Calculated properties

We ran r2SCAN+rVV10 on Si0.5Ge0.5(100)-(2×1) with Cl-capped dimers (one Cl per dimer atom) and adsorbed N2O (coverage 0.82 per nm², intact) (remark: one random arrangement of the alloy; at best metastable, as a reacted form is lower in r2SCAN+rVV10) and found that its E_def,surf is 0.09 eV, its energy cost of distorting the adsorbate from its free geometry to its adsorbed geometry is 0.00 eV, its interaction energy between the deformed adsorbate and the deformed surface is -0.34 eV, its nonlocal dispersion component of E_ads is -0.21 eV, its change in vibrational zero-point energy (ZPE) due to adsorption is 0.03 eV and its ω_max of the adsorbate (harmonic) is 2357 1/cm.
When MoO2Cl2 adsorbed on bare tetragonal SrTiO3(001), TiO2-ended (coverage 0.83 per nm², intact) is calculated with r2SCAN+rVV10 (remark: the real surface's reconstruction is left out; at best metastable, as a reacted form is lower in r2SCAN+rVV10), the E_def,surf is 1.80 eV, the energy cost of distorting the adsorbate from its free geometry to its adsorbed geometry is 2.37 eV, the interaction energy between the deformed adsorbate and the deformed surface is -6.88 eV, the nonlocal dispersion component of E_ads is -0.42 eV, the change in vibrational zero-point energy (ZPE) due to adsorption is 0.04 eV and the ω_max of the adsorbate (harmonic) is 1012 1/cm.
We ran r2SCAN+rVV10 on SiMe4 adsorbed on Si(111), with one Cl on each top Si atom (coverage 0.87 per nm², intact) and found that its E_def,surf is 0.00 eV, its energy cost of distorting the adsorbate from its free geometry to its adsorbed geometry is 0.00 eV, its interaction energy between the deformed adsorbate and the deformed surface is -0.29 eV and its nonlocal dispersion component of E_ads is -0.22 eV.
When dicobalt hexacarbonyl tert-butylacetylene adsorbed on bare Pt(111) (coverage 0.94 per nm², intact) is calculated with r2SCAN+rVV10 (remark: the program warned about an electronic state; partly dissociated, with a bond stretched by over 18%; at best metastable, as a reacted form is lower in r2SCAN+rVV10), the E_def,surf is 0.67 eV, the energy cost of distorting the adsorbate from its free geometry to its adsorbed geometry is 6.95 eV, the interaction energy between the deformed adsorbate and the deformed surface is -13.23 eV and the nonlocal dispersion component of E_ads is -1.65 eV.
We ran r2SCAN+rVV10 on N2* on bixbyite Y2O3(111) fluorinated with 3.1 bridging F per nm² (coverage 0.52 per nm², intact) and found that its E_def,surf is 0.01 eV, its energy cost of distorting the adsorbate from its free geometry to its adsorbed geometry is 0.00 eV, its interaction energy between the deformed adsorbate and the deformed surface is -0.31 eV, its nonlocal dispersion component of E_ads is -0.09 eV, its change in vibrational zero-point energy (ZPE) due to adsorption is 0.03 eV and its ω_max of the adsorbate (harmonic) is 2432 1/cm.
We ran r2SCAN+rVV10 on RuCp2 adsorbed on α-cristobalite SiO2(101) with 4.9 Si-H per nm² (coverage 0.61 per nm², intact) and found that its E_def,surf is 0.00 eV, its energy cost of distorting the adsorbate from its free geometry to its adsorbed geometry is 0.00 eV, its interaction energy between the deformed adsorbate and the deformed surface is -0.46 eV and its nonlocal dispersion component of E_ads is -0.33 eV.
We ran r2SCAN+rVV10 on NiCp2 adsorbed on bare monoclinic HfO2(-111) (coverage 0.76 per nm², intact) and found that its E_def,surf is 0.21 eV, its energy cost of distorting the adsorbate from its free geometry to its adsorbed geometry is 0.03 eV, its interaction energy between the deformed adsorbate and the deformed surface is -1.29 eV and its nonlocal dispersion component of E_ads is -0.51 eV.
When NO on fluorinated wurtzite ZnO(10-10), surface F density 11.9 × 10¹⁴ cm⁻² (coverage 0.75 per nm², intact) is calculated with r2SCAN+rVV10 (remark: the gap nearly closes, so it's sensitive to the cell and method; the surface is metastable, as it has a lower form), the E_def,surf is 0.11 eV, the energy cost of distorting the adsorbate from its free geometry to its adsorbed geometry is 0.00 eV, the interaction energy between the deformed adsorbate and the deformed surface is -0.51 eV, the nonlocal dispersion component of E_ads is -0.15 eV, the change in vibrational zero-point energy (ZPE) due to adsorption is 0.04 eV and the ω_max of the adsorbate (harmonic) is 1865 1/cm.
We ran r2SCAN+rVV10 on N2H4 on Ge(100)(2×1) with a single OH and a single H on each dimer, the OH groups aligned on one side of the row (coverage 0.78 per nm², intact) and found that its E_def,surf is 0.10 eV, its energy cost of distorting the adsorbate from its free geometry to its adsorbed geometry is 0.01 eV, its interaction energy between the deformed adsorbate and the deformed surface is -0.96 eV, its nonlocal dispersion component of E_ads is -0.20 eV, its change in vibrational zero-point energy (ZPE) due to adsorption is 0.07 eV and its ω_max of the adsorbate (harmonic) is 3528 1/cm.
When MoO2Cl2 adsorbed on hydroxylated monoclinic ZrO2(001), with 7.5 bridging OH per nm² (coverage 0.93 per nm², intact) is calculated with r2SCAN+rVV10 (remark: partly dissociated, with a bond stretched by over 18%; distant slab atoms move, so it may depend on the cell's size), the E_def,surf is 1.97 eV, the energy cost of distorting the adsorbate from its free geometry to its adsorbed geometry is 2.22 eV, the interaction energy between the deformed adsorbate and the deformed surface is -6.27 eV, the nonlocal dispersion component of E_ads is -0.58 eV, the change in vibrational zero-point energy (ZPE) due to adsorption is 0.03 eV and the ω_max of the adsorbate (harmonic) is 1016 1/cm.
When SiH3(NMe2) adsorbed on graphite(0001) (coverage 0.77 per nm², intact) is calculated with r2SCAN+rVV10, the E_def,surf is 0.00 eV, the energy cost of distorting the adsorbate from its free geometry to its adsorbed geometry is 0.00 eV, the interaction energy between the deformed adsorbate and the deformed surface is -0.51 eV and the nonlocal dispersion component of E_ads is -0.35 eV.
When EtOH adsorbed on fluorinated anatase TiO2(001), with 4.7 terminal F per nm² (coverage 0.78 per nm², intact) is calculated with r2SCAN+rVV10 (remark: the real surface's reconstruction is left out), the E_def,surf is 0.80 eV, the energy cost of distorting the adsorbate from its free geometry to its adsorbed geometry is 0.10 eV, the interaction energy between the deformed adsorbate and the deformed surface is -2.24 eV and the nonlocal dispersion component of E_ads is -0.29 eV.
We ran r2SCAN+rVV10 on SiH2Cl2 adsorbed on bare monoclinic WO3(001) (coverage 0.92 per nm², intact) (remark: at best metastable, as a reacted form is lower in r2SCAN+rVV10) and found that its E_def,surf is 0.05 eV, its energy cost of distorting the adsorbate from its free geometry to its adsorbed geometry is 0.03 eV, its interaction energy between the deformed adsorbate and the deformed surface is -0.70 eV, its nonlocal dispersion component of E_ads is -0.30 eV, its change in vibrational zero-point energy (ZPE) due to adsorption is 0.03 eV and its ω_max of the adsorbate (harmonic) is 2313 1/cm.
When GaMe3 adsorbed on GaAs(100)-(2×2), ending in As dimers with one H each (coverage 0.78 per nm², intact) is calculated with r2SCAN+rVV10, the E_def,surf is 0.04 eV, the energy cost of distorting the adsorbate from its free geometry to its adsorbed geometry is 0.14 eV, the interaction energy between the deformed adsorbate and the deformed surface is -0.97 eV and the nonlocal dispersion component of E_ads is -0.35 eV.
When Hf(NMe2)4 adsorbed on fluorinated bixbyite In2O3(111), with 10.1 F per nm² (coverage 0.56 per nm², intact) is calculated with r2SCAN+rVV10 (remark: the gap nearly closes, so it's sensitive to the cell and method; one of several forms of this termination; a bond of the surface opens), the E_def,surf is 2.16 eV, the energy cost of distorting the adsorbate from its free geometry to its adsorbed geometry is 2.15 eV, the interaction energy between the deformed adsorbate and the deformed surface is -7.58 eV and the nonlocal dispersion component of E_ads is -0.95 eV.
When Ta(NMe2)5 adsorbed on a free monolayer of WS2 (coverage 0.72 per nm², intact) is calculated with r2SCAN+rVV10, the E_def,surf is 0.00 eV, the energy cost of distorting the adsorbate from its free geometry to its adsorbed geometry is 0.04 eV, the interaction energy between the deformed adsorbate and the deformed surface is -0.82 eV and the nonlocal dispersion component of E_ads is -0.68 eV.
When WF6 adsorbed on the bare (110) facet of Nb (coverage 0.81 per nm², intact) is calculated with r2SCAN+rVV10 (remark: partly dissociated, with a bond stretched by over 18%; at best metastable, as a reacted form is lower in r2SCAN+rVV10), the E_def,surf is 0.33 eV, the energy cost of distorting the adsorbate from its free geometry to its adsorbed geometry is 4.94 eV, the interaction energy between the deformed adsorbate and the deformed surface is -8.43 eV and the nonlocal dispersion component of E_ads is -0.48 eV.
When ZrCl4 adsorbed on GaN(10-10), with one NH2 on each top Ga and one H on each top N (coverage 1.01 per nm², intact) is calculated with r2SCAN+rVV10, the E_def,surf is 1.10 eV, the energy cost of distorting the adsorbate from its free geometry to its adsorbed geometry is 0.96 eV, the interaction energy between the deformed adsorbate and the deformed surface is -4.45 eV, the nonlocal dispersion component of E_ads is -0.51 eV, the change in vibrational zero-point energy (ZPE) due to adsorption is 0.02 eV and the ω_max of the adsorbate (harmonic) is 367 1/cm.
When WF6 adsorbed on AlN(0001) with 3/4 ML F (three F per four top Al atoms) (coverage 1.00 per nm², intact) is calculated with r2SCAN+rVV10 (remark: the slab has an unscreened polarization field; a bond of the surface opens), the E_def,surf is 1.28 eV, the energy cost of distorting the adsorbate from its free geometry to its adsorbed geometry is 2.56 eV, the interaction energy between the deformed adsorbate and the deformed surface is -6.16 eV and the nonlocal dispersion component of E_ads is -0.37 eV.
We ran r2SCAN+rVV10 on MoO2Cl2 adsorbed on bare GaSb(110) (coverage 0.63 per nm², intact) and found that its E_def,surf is 0.48 eV, its energy cost of distorting the adsorbate from its free geometry to its adsorbed geometry is 1.34 eV, its interaction energy between the deformed adsorbate and the deformed surface is -3.12 eV, its nonlocal dispersion component of E_ads is -0.41 eV, its change in vibrational zero-point energy (ZPE) due to adsorption is 0.01 eV and its ω_max of the adsorbate (harmonic) is 1008 1/cm.
When AlEt3 adsorbed on θ-TaN(0001), with a full layer of NH in the places of the next N (coverage 1.12 per nm², intact) is calculated with r2SCAN+rVV10 (remark: an idealized termination), the E_def,surf is 0.82 eV, the energy cost of distorting the adsorbate from its free geometry to its adsorbed geometry is 0.84 eV, the interaction energy between the deformed adsorbate and the deformed surface is -2.70 eV and the nonlocal dispersion component of E_ads is -0.70 eV.
When MoO2Cl2 adsorbed on bare Au(111) (coverage 0.86 per nm², intact) is calculated with r2SCAN+rVV10 (remark: the real surface's reconstruction is left out), the E_def,surf is 0.00 eV, the energy cost of distorting the adsorbate from its free geometry to its adsorbed geometry is 0.01 eV, the interaction energy between the deformed adsorbate and the deformed surface is -0.67 eV, the nonlocal dispersion component of E_ads is -0.43 eV, the change in vibrational zero-point energy (ZPE) due to adsorption is 0.00 eV and the ω_max of the adsorbate (harmonic) is 1025 1/cm.
We ran r2SCAN+rVV10 on SiH2I2 adsorbed on the bare (111) facet of Al (coverage 0.91 per nm², intact) and found that its E_def,surf is 0.14 eV, its energy cost of distorting the adsorbate from its free geometry to its adsorbed geometry is 2.93 eV, its interaction energy between the deformed adsorbate and the deformed surface is -4.45 eV, its nonlocal dispersion component of E_ads is -0.40 eV, its change in vibrational zero-point energy (ZPE) due to adsorption is -0.02 eV and its ω_max of the adsorbate (harmonic) is 2210 1/cm.
We ran r2SCAN+rVV10 on WF6 adsorbed on a bare TaC(100) slab (coverage 0.78 per nm², intact) and found that its E_def,surf is 0.94 eV, its energy cost of distorting the adsorbate from its free geometry to its adsorbed geometry is 5.38 eV, its interaction energy between the deformed adsorbate and the deformed surface is -9.98 eV and its nonlocal dispersion component of E_ads is -0.56 eV.
When EtOH adsorbed on 4H-SiC(000-1), with one H on each top C atom (coverage 1.02 per nm², intact) is calculated with r2SCAN+rVV10, the E_def,surf is 0.01 eV, the energy cost of distorting the adsorbate from its free geometry to its adsorbed geometry is 0.00 eV, the interaction energy between the deformed adsorbate and the deformed surface is -0.29 eV and the nonlocal dispersion component of E_ads is -0.18 eV.
We ran r2SCAN+rVV10 on W(CO)6 adsorbed on a bare InP(110) slab (coverage 0.68 per nm², intact) and found that its E_def,surf is 0.01 eV, its energy cost of distorting the adsorbate from its free geometry to its adsorbed geometry is 0.02 eV, its interaction energy between the deformed adsorbate and the deformed surface is -0.69 eV and its nonlocal dispersion component of E_ads is -0.37 eV.
When acetic acid adsorbed on bare rutile GeO2(110) (coverage 0.93 per nm², intact) is calculated with r2SCAN+rVV10 (remark: at best metastable, as a reacted form is lower in r2SCAN+rVV10), the E_def,surf is 0.49 eV, the energy cost of distorting the adsorbate from its free geometry to its adsorbed geometry is 0.24 eV, the interaction energy between the deformed adsorbate and the deformed surface is -2.34 eV and the nonlocal dispersion component of E_ads is -0.34 eV.
When RuCp2 adsorbed on bare β-Mo2N(001) (coverage 0.69 per nm², intact) is calculated with r2SCAN+rVV10 (remark: partly dissociated, with a bond stretched by over 18%; the surface is metastable, as it has a lower form), the E_def,surf is 1.14 eV and the energy cost of distorting the adsorbate from its free geometry to its adsorbed geometry is 9.00 eV.
We ran r2SCAN+rVV10 on C2H4 adsorbed on the bare (111) facet of Ni (coverage 1.20 per nm², intact) and found that its E_def,surf is 0.09 eV, its energy cost of distorting the adsorbate from its free geometry to its adsorbed geometry is 1.07 eV, its interaction energy between the deformed adsorbate and the deformed surface is -2.45 eV, its nonlocal dispersion component of E_ads is -0.31 eV, its change in vibrational zero-point energy (ZPE) due to adsorption is 0.00 eV and its ω_max of the adsorbate (harmonic) is 3163 1/cm.
When SiH2Cl2 adsorbed on fluorinated α-Al2O3(1-102), with 8.2 terminal F and 8.2 bridging F per nm² (coverage 0.82 per nm², intact) is calculated with r2SCAN+rVV10 (remark: the surface is metastable, as it has a lower form), the E_def,surf is 0.01 eV, the energy cost of distorting the adsorbate from its free geometry to its adsorbed geometry is 0.00 eV, the interaction energy between the deformed adsorbate and the deformed surface is -0.33 eV, the nonlocal dispersion component of E_ads is -0.23 eV, the change in vibrational zero-point energy (ZPE) due to adsorption is 0.02 eV and the ω_max of the adsorbate (harmonic) is 2283 1/cm.